crystal; space group; theory; remark; ΔE_mix vs. P4122 Ag3SbO4 and P4122 Na3SbO4 [meV atom⁻¹]
NaAg11Sb4O16; P2; PBEsol+D3(BJ); doubtful: it includes the strain energy of another functional's geometry; -0.320